Calculated properties

monoclinic RhPd2Bi4 in C2/m, monoclinic
functional: DFT-r2SCAN
shear modulus of elasticity: 29.5 GPa
E: 79.0 GPa
Poisson's ratio ν: 0.34
theoretical density: 11.4 g cm⁻³
B: 82.9 GPa
elastic anisotropy (universal index): 1.1

monoclinic Ac2NpN2Te2 in C2/m, monoclinic
functional: r2SCAN+rVV10
shear modulus of elasticity: 35.7 GPa
E: 90.5 GPa
Poisson's ratio ν: 0.27
theoretical density: 8.77 g cm⁻³
B: 64.5 GPa
elastic anisotropy (universal index): 0.31

orthorhombic MgNiGe2 in Cmcm, orthorhombic
functional: DFT-r2SCAN
shear modulus of elasticity: 37.3 GPa
E: 98.8 GPa
Poisson's ratio ν: 0.32
theoretical density: 6.07 g cm⁻³
B: 92.9 GPa
elastic anisotropy (universal index): 0.71

tetragonal Ti5Al11 in P4mm, tetragonal
functional: DFT-r2SCAN
shear modulus of elasticity: 90.5 GPa
E: 216 GPa
Poisson's ratio ν: 0.19
theoretical density: 3.55 g cm⁻³
B: 117 GPa
elastic anisotropy (universal index): 0.10

Sr3Ag4Zn2 in C2/m
functional: DFT-r2SCAN
shear modulus of elasticity: 16.0 GPa
E: 42.5 GPa
Poisson's ratio ν: 0.33
theoretical density: 5.80 g cm⁻³
B: 38.2 GPa
elastic anisotropy (universal index): 0.34

hexagonal CuZn3 in P6_3/mmc, hexagonal
functional: DFT-r2SCAN
shear modulus of elasticity: 57.4 GPa
E: 148 GPa
Poisson's ratio ν: 0.29
theoretical density: 8.22 g cm⁻³
B: 116 GPa
elastic anisotropy (universal index): 0.10

CaSc2Au4Al in R-3m
functional: DFT-r2SCAN
shear modulus of elasticity: 29.7 GPa
E: 78.4 GPa
Poisson's ratio ν: 0.32
theoretical density: 9.95 g cm⁻³
B: 64.4 GPa
elastic anisotropy (universal index): 1.3

monoclinic Sc5Ru in C2/m, monoclinic
functional: DFT-r2SCAN
shear modulus of elasticity: 38.4 GPa
E: 96.7 GPa
Poisson's ratio ν: 0.26
theoretical density: 4.06 g cm⁻³
B: 66.0 GPa
elastic anisotropy (universal index): 0.32

orthorhombic Sc3GeSe2 in Immm, orthorhombic
functional: DFT-r2SCAN
shear modulus of elasticity: 57.1 GPa
E: 140 GPa
Poisson's ratio ν: 0.22
theoretical density: 4.90 g cm⁻³
B: 83.6 GPa
elastic anisotropy (universal index): 0.41

rhombohedral LaMgAg2 in R-3m, rhombohedral
functional: DFT-r2SCAN
shear modulus of elasticity: 20.7 GPa
E: 55.4 GPa
Poisson's ratio ν: 0.33
theoretical density: 6.54 g cm⁻³
B: 54.1 GPa
elastic anisotropy (universal index): 0.56

Nb3VGa2C2 in P3m1
functional: DFT-r2SCAN
shear modulus of elasticity: 113 GPa
E: 281 GPa
Poisson's ratio ν: 0.24
theoretical density: 7.41 g cm⁻³
B: 182 GPa
elastic anisotropy (universal index): 0.28

orthorhombic BaCo2In3 in Cmcm, orthorhombic
functional: DFT-r2SCAN
shear modulus of elasticity: 34.1 GPa
E: 86.1 GPa
Poisson's ratio ν: 0.26
theoretical density: 7.28 g cm⁻³
B: 60.5 GPa
elastic anisotropy (universal index): 0.23